Computed values

r2SCAN predicts that an O atom (bonded to 2 Ga and 1 Zn at 1.87 to 2.02 Å) in underdense amorphous InGaZnO₄ of density 5.24 g/cm³ (pristine, quenched model 4) (remark: such values missed their lab check; a learned potential made the glass) has a ¹⁷O quadrupole coupling C_Q (eQV_zz/h) of 4.34 MHz and a quadrupole asymmetry parameter η of 0.60.